First-principles data

1. NaBTeO5 [C2/c, #15]: a fit to the RPA's screening (on r2SCAN's bands) inverse range of the screening 1.43 Å⁻¹
2. SnWO4 [P21/c, #14]: DFT (r2SCAN) electronic permittivity 5.31, lowest optical vibration at Γ 36 cm⁻¹, highest vibration at Γ, with the longitudinal shift 895 cm⁻¹
3. In23NbSb8S48 [Pm]: HSEsol net magnetic moment 0.00 μB/atom
4. GeSi13C14 [Pmm2, #25]: r2SCAN+rVV10 volume 10.4 Å³/atom
5. MgCuGa2(170) slab [Cmcm, #63]: DFT (r2SCAN) work function 3.89 eV
6. NiPS3 [C2/m, #12]: r2SCAN+rVV10 formation energy -0.43 eV/atom
7. K2Na3 [P42/mnm, #136]: DFT (r2SCAN) density 0.94 g/cm³, energy above competing phases 43 meV/atom, cohesive energy 0.95 eV/atom, states at Fermi level 0.54 per eV per atom
8. CoAsS [P213, #198]: hybrid DFT (HSE06) calculated least direct gap 2.09 eV, calculated band gap with spin-orbit coupling 1.72 eV; vs experiment: CoAsS (cobaltite, Pca21): band gap = 0.75 eV (298 K)
9. SrLa2TaS6Cl [P21], Ca on La's site: the study of a defect (r2SCAN, along one configuration coordinate) room-temperature width of the acceptor's emission band 0.43 eV, defect's Huang-Rhys factor 26.3
10. Zr6Pb2C5 [P-3m1, #164]: DFT (r2SCAN) mean surface energy of the equilibrium shape 0.55 J/m², share of the equilibrium shape on its main form of face 77 %, flatness of the equilibrium shape 6.43, elongation of the equilibrium shape 1, sphericity of the equilibrium shape 0.53, formation energy of a 5 nm particle -0.708 eV per atom
11. Zr7N10 [C2/m, #12]: DFT (r2SCAN) bulk modulus 133 GPa
12. Sr3AcAl8 [Pmma, #51]: DFT (r2SCAN) formation energy -0.31 eV/atom
13. NaAcMg4Zn12N12 [R3, #146]: r2SCANh calculated band gap 1.21 eV
14. SiPN3 [Cc, #9], B atom occupying a Si lattice site (B_Si): r2SCAN, against HSE06's band edges defect's acceptor level, above the valence-band top 1.31 eV, defect's deepest level, from the nearer band edge 1.31 eV
15. mohite (Cu2SnS3): r2SCAN+rVV10 density 4.80 g/cm³, energy above competing phases 21 meV/atom, cohesive energy 3.92 eV/atom, states at Fermi level 0.01 per eV per atom; vs experiment: density = 4.708 g/cm³ (monoclinic, single crystal, X-ray density)
16. CaSc2Te4 [P2/m], interstitial H: the study of a defect (r2SCAN+rVV10, against HSE06's band edges) defect's formation energy in mid-gap, under the growth that favours it 1.60 eV